DFT results

At the N12-SX level, the YScIn<sub>2</sub>N<sub>4</sub> (100) surface (space group No. 119) (11.8 Å thin film) shows an ionisation energy of 4.1 eV. At the GW (G0W0 from r2SCAN) level, K2SiAs2 (space group Ibam) shows a theoretical widest gap in the density of states around E<sub>F</sub> of 2.061 eV and a theoretical occupied-unoccupied gap of 2.061 eV. According to r²SCAN, In-site Hg (Hg<sub>In</sub>) (site 1 of 3) in Sr<sub>2</sub>In<sub>3</sub> (space group No. 12) (1-in-18 replacement) has an electronic DOS in a window of about ±0.4 eV centered on the Fermi energy of 0.675 states/eV per atom. At the N12-SX level, Cu<sub>2</sub>CdSiSSe<sub>3</sub> (space group No. 8) shows a theoretical VBM–CBM gap of 1.7 eV. At the PBEsol level, Fe7Ni2 (space group P-3m1) shows a magnetic moment per atom of 2.1 μB/atom. According to PBEsol, the Y<sub>5</sub>InSe<sub>4</sub> (110) surface (space group No. 87) (12.9 Å thin film) has an electron work function of 2.7 eV. At the PBEsol level, VMoP<sub>2</sub> (space group No. 164) shows a c<sub>13</sub> of 160.0 GPa, a c<sub>33</sub> of 456.6 GPa, a c<sub>44</sub> of 239.3 GPa, a Poisson's ratio ν<sub>H</sub> in the Hill approximation of 0.213, an isotropic aggregate V<sub>P</sub> of 8.044 km/s and a transverse elastic wave velocity in the polycrystal of 4.859 km/s. According to r2SCAN+D3(BJ)-ATM+SOC, a freestanding sheet of TaTe<sub>3</sub> (space group No. 11) (1 layer thick) (remark: doubtful: it includes the strain energy of another functional's geometry) has an E<sub>f</sub> of -0.3 eV/atom. According to TASK, P substituting for Sb (5-fold site) in USb2 (space group P4/nmm) (1 in 16) has an electronic DOS in a window of about ±0.4 eV centered on the Fermi energy of 1.099 states/eV per atom, a spin polarization near the Fermi level of 4.10 % and a highest spin magnetic moment among all atomic sites of 2.274 Bohr magnetons. At the LDA level, Hf<sub>6</sub>Re<sub>2</sub>WPt<sub>3</sub> (space group No. 65) (remark: doubtful: it includes the strain energy of another functional's geometry) shows an alloy formation enthalpy from the P4/mmm parent compounds Hf<sub>2</sub>RePt and Hf<sub>2</sub>WPt of -5.282 meV atom⁻¹. At the HSE06 level, the Cs<sub>2</sub>RbMnO<sub>4</sub> (100) surface (space group No. 44) (6.3 Å thin film) shows an avg. NN distance r<sub>NN</sub> of 2.098 angstrom, a distance between the top and bottom atomic planes of the slab of 5.191 angstrom and a minimum nearest-neighbour distance of 1.649 angstrom. At the LDA level, a freestanding sheet of MgVI<sub>4</sub> (space group No. 10) (1 layer thick) shows a highest spin magnetic moment among all atomic sites of 2.497 Bohr magnetons. According to HSE06, Sr<sub>2</sub>GaSbP (space group No. 11) has an electronic DOS in a window of about ±0.2 eV centered on the Fermi energy of 0.328 states/eV per atom. According to BEEF-vdW, ScPoBr (space group No. 59) has a volume per atom of 34 Å^3/atom. According to PBEsol, ordered Hf<sub>0.5</sub>Zr<sub>0.5</sub>As<sub>0.5</sub>P<sub>0.5</sub> (space group No. 186) has an electronic DOS in a window of about ±0.4 eV centered on the Fermi energy of 0.257 states/eV per atom. At the vdW-DF-cx level, Ge-site Si (Si<sub>Ge</sub>) in Sc<sub>4</sub>Ir<sub>7</sub>Ge<sub>6</sub> (space group No. 229) (1-in-12 replacement) shows an electronic DOS in a window of about ±0.4 eV centered on the Fermi energy of 0.396 states/eV per atom. At the r²SCAN level, Sc-site Zr (Zr<sub>Sc</sub>) in ScNbAs (space group No. 129) (1-in-8 replacement) shows an electronic DOS in a window of about ±0.4 eV centered on the Fermi energy of 0.523 states/eV per atom. According to LDA (VWN), YZr<sub>2</sub>Ni<sub>9</sub> (space group No. 123) (remark: doubtful) has an electronic DOS in a window of about ±0.4 eV centered on the Fermi energy of 0.428 states/eV per atom. At the PBEsol level, CsKMgSnS4 (space group I222) shows an isotropic aggregate V<sub>P</sub> of 3.488 km/s, a transverse elastic wave velocity in the polycrystal of 1.932 km/s and a Debye temperature Θ<sub>D</sub> from the average sound velocity of 213.8 K. At the r²SCAN level, MgPdAu<sub>6</sub> (space group No. 69) shows a density ρ of 15.96 g cm⁻³ and an average nearest-neighbor distance around Au (CN = 12) of 2.909 angstrom. At the BEEF-vdW level, the (010) surface of ScSbTe3 (space group Pnma) (4.2 Å film) shows a theoretical direct gap E<sub>g</sub>,dir of 1.077 eV. According to r²SCAN, Hg substituting for Ga (site 3 of 3) in YCu6Ga6 (space group C2/m) (1 in 12) has a cell length a of 9.943 angstrom, a b-axis length of 8.698 angstrom, a length of lattice vector c of 5.094 angstrom, an average bond length at the dopant site (6 nearest neighbors) of 2.647 angstrom and a relative change in mean atomic volume of 1.877 %. At the r²SCAN level, the CsRbTlBi (010) surface (space group No. 44) (9.4 Å thin film) shows a CBM depth below vacuum of 2.1 eV. According to PET-OMat-S (machine-learned potential), Te-site Se (Se<sub>Te</sub>) (5-fold site) in CsRbTe<sub>3</sub> (space group No. 9) (1-in-18 replacement) has an energy of substitution of 0.1 eV. According to PET-OMAD-S (machine-learned potential), WMoGe2Si2 (space group P4/mmm) has a compression modulus of 193 GPa. At the TM level, the (110) surface of MgRh3In2 (space group P4/mmm) (9.0 Å film) (remark: doubtful: it includes the strain energy of another functional's geometry) shows a surface energy γ of 1.8 J m⁻². According to HSE06, a neutral O interstitial in La2RhNi3Si4 (space group P-4m2) (30-atom cell) has an electronic DOS in a window of about ±0.4 eV centered on the Fermi energy of 0.390 states/eV per atom. At the rev-vdW-DF2 level, Ga2Te5 (space group Cmc21) shows a volume per atom of 32 Å^3/atom. According to PET-OMat-S (machine-learned potential), a neutral Al vacancy in NbRu3Al2 (space group P4/mmm) (24-atom cell, from the pure elements) has a defect formation energy of 4.1 eV. According to PBEsol, Cd2STe (space group Cm) has a cell length a of 7.519 angstrom, a b-axis length of 4.361 angstrom, a length of lattice vector c of 14.51 angstrom, a density ρ of 5.452 g cm⁻³, an avg. NN distance r<sub>NN</sub> of 2.621 angstrom and an average nearest-neighbor distance around S (CN = 4) of 2.583 angstrom. According to PET-MAD-S 1.6 (machine-learned potential), a neutral Sn-on-Sc antisite defect (Sn<sub>Sc</sub>) (12-fold site) in Sc<sub>6</sub>Sn<sub>2</sub>Ge (space group No. 157) (pure-element reservoirs, 27-atom supercell) has a defect formation energy of 0.5 eV. At the HISS level, the (001) surface of pyrite-type GeN2 (space group Pa-3) (9.4 Å film) (remark: doubtful: it includes the strain energy of another functional's geometry) shows a surface energy γ of 2.0 J m⁻².